crystal; case; functional; remark; result
a free-standing (111) film of 2 cation layers cut from polar orthorhombic (Pca21) HfO2; polar axis c, bare; one-shot HSE06 on r2SCAN+rVV10 orbitals and geometries; "this method missed its lab check; the k-mesh can miss a band edge"; "ionisation energy (from the bulk band edge, polarization's positive face) 7.67 eV; ionisation energy (from the bulk band edge, polarization's negative face) 8.49 eV"
a free-standing (101) film of 8 cation layers cut from polar orthorhombic (Pca21) Hf0.5Zr0.5O2; polar axis c, Hf and Zr in alternate planes, with 4 H2O taken up on each face and 1 × (H⁺ taken off on the positive face and H⁺ added on the negative face) per 37 Å² cell; one-shot HSE06 on r2SCAN+rVV10 orbitals and geometries; "not checked against measurements; some molecules are loosely bound and turn easily; sensitive to the arrangement of H; the k-mesh can miss a band edge"; "ionisation energy (polarization's positive face) 6.80 eV; ionisation energy (polarization's negative face) 5.46 eV"
a free-standing (110) film of 4 cation layers cut from non-polar orthorhombic (Pbcn) ZrO2; indexed on a 5.0 × 5.6 × 5.2 Å cell, with 3 H2O taken up on each face per 39 Å² cell; r2SCAN+rVV10; "the same calculation in HSE06 missed its lab check; the Pbcn crystal isn't quite a minimum; it may have no barrier to the lower form; some molecules are loosely bound and turn easily; sensitive to the arrangement of H; only metastable; the k-mesh can miss a band edge"; ionisation energy (from the bulk band edge, mean of both faces) 7.33 eV